Simulation summary

DFT (LDA) gives ordered Ta$_{0.75}$Nb$_{0.25}$Ru (Imm2, orthorhombic) (remark: doubtful: it includes the strain energy of another functional's geometry) a formation energy referenced to the Cmmm phases of TaRu and NbRu of -0.285 meV/atom.